First-principles data

Q: What does r2SCAN give for IrGdSi in #198 (remark: the magnetic order is undecided)?
A: The magnetic moment is 0.0 μB/atom.

Q: What does r2SCAN give for Ba2SnO3 in P63?
A: The magnetic moment is 0.0 μB/atom.